Q: What does r²SCAN+rVV10 give for a single Mn adatom on Al(111) under 3% of biaxial compression?
A: The shortest distance to an Al atom at the transition state of the lowest-barrier hop is 2.61 Å, the Δz from the clean surface's topmost atom, at the saddle point of the hop with the lowest activation energy is 2.04 Å and the absolute Hirshfeld spin moment of the adatom at the saddle point of the easiest hop is 4.75 μB.